Computed values

Formula & Space group & System & Method & Result \\
\hline
BaSr$_2$ & #164 & - & isotropic Eliashberg theory in PBEsol & superconducting critical temperature T$_c$ from the isotropic Eliashberg equations 0.0 K \\
ordered SrBr$_{0.5}$Cl$_{1.5}$ & #224 & - & PBE0 & E$_g$ (PBE0) 6.94 eV \\
Mg$_2$NiPtSb$_2$ & #115 & - & r2SCAN+rVV10 & minimum plasma energy ħω_p over all directions 4.91 eV; largest principal value of the plasma frequency tensor 5.60 eV; root mean square Fermi velocity 7.42 10⁵ m/s; electron mean free path–resistivity product λρ_0 13.4 10⁻¹⁶ Ω m²; best-axis resistivity scaling figure of merit ρ$_0$ × λ 12.5 10⁻¹⁶ Ω m²; ρ$_{0λ}$ along the worst transport axis 15.6 10⁻¹⁶ Ω m² \\
CaRh$_2$Si$_2$ & #139 & - & GGA-PBEsol & net magnetic moment μ 0.00 μB/atom \\
PtI$_2$ & #62 & - & r2SCAN+rVV10 & effective hole mass m$_h$* along the direction of largest mass 1.72 m_e; DOS effective mass m$_d$* for holes 2.37 m_e; VB1–VB2 splitting at the VBM 0.00 eV; smallest energy separation to the next band among states near the valence band maximum 0.00 eV; limited electron DOS mass 3.00 m_e \\
Sr2Ga2Se & R-3m & - & r2SCAN+rVV10 & signed spin polarisation of the current (majority +, minority −) 0.0 %; root mean square Fermi velocity 4.82 10⁵ m/s; minimum plasma energy ħω_p over all directions 0.44 eV; electron mean free path–resistivity product λρ_0 41.6 10⁻¹⁶ Ω m²; best-axis resistivity scaling figure of merit ρ$_0$ × λ 28.1 10⁻¹⁶ Ω m²; largest principal value of the plasma frequency tensor 3.08 eV \\
LaOF & #129 & temperature: 300 & Boltzmann equation in PET-MAD, on a structure that the potential relaxed and DFT didn't & orientationally averaged κ$_{ph}$ at T = 300 K from the BTE with MLIP force constants 7.56 W/m·K; maximum directional lattice thermal conductivity κ$_{lat}$ at T = 300 K (BTE with MLIP force constants) 8.83 W/m·K; lattice thermal conductivity along the least conductive direction at 300 K (BTE, machine-learned potential) 5.03 W/m·K; ratio of maximum to minimum directional lattice thermal conductivity at 300 K from the Boltzmann transport equation with a machine learning interatomic potential 1.76; average isotopically pure lattice thermal conductivity at 300 K (BTE, machine-learning potential) 7.56 W/m·K; mean frequency-normalised phonon linewidth at 300 K from MLIP-based Boltzmann transport 2.3 % \\
ZrTe$_3$Cl$_6$ & #3 & - & HSE06+D3 & net magnetic moment μ 0.00 μB/atom \\
AuCu3-type ThSn3 & Pm-3m & - & r²SCAN & electron-phonon-coupling-weighted log-average phonon energy 8.1 meV; clean-limit London penetration depth (r2SCAN) 36 nm; ξ$_{clean}$ (r²SCAN) 225 nm; spread of SC gap Δ(k) over the FS, r2SCAN 34 %; λ$_{ep}$⟨(ħω)²⟩ with the r²SCAN functional 74 meV² \\
Cd$_2$SbI & #33 & - & r2SCAN+rVV10, averaged at 300 K & mean hole effective mass m$_h$* 1.02 m_e \\
Li$_6$WN$_4$ & #137 & - & r²SCAN & density ρ 4.33 g/cm^3; energy relative to competing phases -233 meV atom⁻¹; cohesive energy E$_c$ 4.24 eV/atom \\
NaBr & P63/mmc & - & r²SCAN & net magnetic moment μ 0.00 μB/atom \\